{"compound": "Sr2Ag3GaGe4", "space_group": "P-4m2, no. 115", "method": "DFT-r2SCAN", "mean Bader charge on strontium atoms [e]": 1.41, "mean Bader charge on silver atoms [e]": -0.42, "mean Bader charge on gallium atoms [e]": 0.15, "mean Bader charge on germanium atoms [e]": -0.43}
{"compound": "C15H17NO4", "space_group": "P21, no. 4", "method": "r2SCAN+rVV10", "mean Bader charge on carbon atoms [e]": 0.33, "mean Bader charge on hydrogen atoms [e]": 0.06, "mean Bader charge on oxygen atoms [e]": -1.18, "mean Bader charge on nitrogen atoms [e]": -1.11}
{"compound": "inverse Heusler Fe2MnGa", "method": "DFT-r2SCAN", "mean Bader charge on iron atoms [e]": -0.07, "mean Bader charge on manganese atoms [e]": 0.33, "mean Bader charge on gallium atoms [e]": -0.20}
{"compound": "RbNaTlBi", "space_group": "R3m, no. 160", "method": "r2SCAN+rVV10", "mean Bader charge on rubidium atoms [e]": 0.73, "mean Bader charge on sodium atoms [e]": 0.78, "mean Bader charge on thallium atoms [e]": -0.20, "mean Bader charge on bismuth atoms [e]": -1.31}
{"compound": "Rb2AuSb", "space_group": "Cmcm, no. 63", "method": "r2SCAN+rVV10", "mean Bader charge on rubidium atoms [e]": 0.74, "mean Bader charge on gold atoms [e]": -0.71, "mean Bader charge on antimony atoms [e]": -0.77}
{"compound": "Ta2WMo", "space_group": "Fm-3m", "method": "DFT-r2SCAN", "mean Bader charge on tantalum atoms [e]": 0.63, "mean Bader charge on tungsten atoms [e]": -0.87, "mean Bader charge on molybdenum atoms [e]": -0.40}
{"compound": "MoF3", "space_group": "R-3c, no. 167", "method": "r2SCAN+U", "mean Bader charge on molybdenum atoms [e]": 2.22, "mean Bader charge on fluorine atoms [e]": -0.74}
{"compound": "Sr10Fe10O27", "space_group": "Pmm2, no. 25", "method": "r2SCAN+U", "mean Bader charge on strontium atoms [e]": 1.62, "mean Bader charge on iron atoms [e]": 1.82, "mean Bader charge on oxygen atoms [e]": -1.27}
{"compound": "ZnCrTiS4", "space_group": "Imma, no. 74", "method": "DFT-r2SCAN", "mean Bader charge on zinc atoms [e]": 0.97, "mean Bader charge on chromium atoms [e]": 1.42, "mean Bader charge on titanium atoms [e]": 1.74, "mean Bader charge on sulfur atoms [e]": -1.03}
{"compound": "Mg6PtAg2", "space_group": "P-3m1, no. 164", "method": "DFT-r2SCAN", "mean Bader charge on magnesium atoms [e]": 1.39, "mean Bader charge on platinum atoms [e]": -2.73, "mean Bader charge on silver atoms [e]": -2.79}
{"compound": "MnVS4", "space_group": "P2/m, no. 10", "method": "r2SCAN+rVV10", "mean Bader charge on manganese atoms [e]": 1.31, "mean Bader charge on vanadium atoms [e]": 1.60, "mean Bader charge on sulfur atoms [e]": -0.73}
{"compound": "Ca2Ga3Sn", "space_group": "Cm, no. 8", "method": "DFT-r2SCAN", "mean Bader charge on calcium atoms [e]": 1.33, "mean Bader charge on gallium atoms [e]": -0.60, "mean Bader charge on tin atoms [e]": -0.88}
{"compound": "RbTlB2Br8", "space_group": "R-3, no. 148", "method": "r2SCAN+rVV10", "mean Bader charge on rubidium atoms [e]": 0.87, "mean Bader charge on thallium atoms [e]": 0.75, "mean Bader charge on boron atoms [e]": 1.53, "mean Bader charge on bromine atoms [e]": -0.59}
{"compound": "RaPb(SO4)2", "space_group": "Pmc21, no. 26", "method": "DFT-r2SCAN", "mean Bader charge on radium atoms [e]": 1.75, "mean Bader charge on lead atoms [e]": 1.61, "mean Bader charge on sulfur atoms [e]": 4.05, "mean Bader charge on oxygen atoms [e]": -1.43}
{"compound": "Rb4NpF10", "space_group": "I4/m, no. 87", "method": "r2SCAN+U", "mean Bader charge on rubidium atoms [e]": 0.92, "mean Bader charge on neptunium atoms [e]": 3.17, "mean Bader charge on fluorine atoms [e]": -0.68}
{"compound": "KNa2GaI4", "space_group": "P2/m", "method": "r2SCAN+rVV10", "mean Bader charge on potassium atoms [e]": 0.81, "mean Bader charge on sodium atoms [e]": 0.87, "mean Bader charge on gallium atoms [e]": 0.57, "mean Bader charge on iodine atoms [e]": -0.78}
{"compound": "Sr2Pt3ZnGa4", "space_group": "P-4m2, no. 115", "method": "DFT-r2SCAN", "mean Bader charge on strontium atoms [e]": 1.43, "mean Bader charge on platinum atoms [e]": -1.36, "mean Bader charge on zinc atoms [e]": -0.04, "mean Bader charge on gallium atoms [e]": 0.32}
{"compound": "Ag3AmF7", "space_group": "Cm", "method": "DFT-r2SCAN", "mean Bader charge on silver atoms [e]": 0.83, "mean Bader charge on americium atoms [e]": 2.62, "mean Bader charge on fluorine atoms [e]": -0.73}
{"compound": "Y2PdAg3", "space_group": "Pmm2", "method": "DFT-r2SCAN", "mean Bader charge on yttrium atoms [e]": 1.70, "mean Bader charge on palladium atoms [e]": -1.15, "mean Bader charge on silver atoms [e]": -0.75}
{"compound": "Ba4Mg3Ga2", "space_group": "C2/m, no. 12", "method": "DFT-r2SCAN", "mean Bader charge on barium atoms [e]": 0.90, "mean Bader charge on magnesium atoms [e]": 0.31, "mean Bader charge on gallium atoms [e]": -2.26}
{"compound": "Mn23C6", "space_group": "Fm-3m, no. 225", "method": "DFT-r2SCAN", "mean Bader charge on manganese atoms [e]": 0.38, "mean Bader charge on carbon atoms [e]": -1.47}
{"compound": "Zr2Rh3Pd3", "space_group": "Pmmm, no. 47", "method": "DFT-r2SCAN", "mean Bader charge on zirconium atoms [e]": 1.77, "mean Bader charge on rhodium atoms [e]": -0.61, "mean Bader charge on palladium atoms [e]": -0.57}
{"compound": "BaPd4Au8", "space_group": "I4/mmm, no. 139", "method": "DFT-r2SCAN", "mean Bader charge on barium atoms [e]": 1.39, "mean Bader charge on palladium atoms [e]": -0.03, "mean Bader charge on gold atoms [e]": -0.16}
{"compound": "Mg2Pd5Zn5", "space_group": "C2/m, no. 12", "method": "DFT-r2SCAN", "mean Bader charge on magnesium atoms [e]": 1.56, "mean Bader charge on palladium atoms [e]": -0.86, "mean Bader charge on zinc atoms [e]": 0.24}